hydrogenated amorphous silicon, with 10% H (modelled as H12Si108), reaction Si-H + HCl → Si-Cl + H2 of one molecule with one Si-H bond, at one 1.49 Å bond picked for a low transition state, with the attacked Si bonded to H at 1.49, Si at 2.34, Si at 2.36 and Si at 2.37 Å, and the leaving H to 1 Si, with the molecule beside it, before it reacts by r2SCAN+rVV10 (remark: a learned potential made the glass) → separation between the Si under attack and the departing H 1.50 angstrom, distance of the molecule's chlorine atom from the attacked silicon atom 4.85 angstrom, distance between the Cl of the molecule and the transferred H 1.30 angstrom, d(H_leaving–H_transferred) 2.95 angstrom
Si-rich a-SiN:H with 13 at.% H (Si52N56H16 model), reaction Si-H + H2 → Si-H + H2 of one molecule with one Si-H bond, at one 1.49 Å bond picked as typical, with the attacked Si bonded to 1 H, 1 N and 2 Si, and the leaving H to 1 Si, with the molecule beside it, before it reacts by r2SCAN+rVV10 (remark: the glass is a bond-switching model) → separation between the Si under attack and the departing H 1.49 angstrom, Si–H distance (attacked atom to the molecule's attacking atom) 3.27 angstrom, distance between the molecule's attacking and transferred hydrogen atoms 0.75 angstrom, d(H_leaving–H_transferred) 3.49 angstrom